First-principles data

According to r2SCAN, a neutral vacancy on the silver sublattice (VAg) in Ag2PtRhBa8 (No. 10) (24-atom simulation cell) has a density of states within about 0.4 eV of the Fermi level of 0.677 states/eV per atom.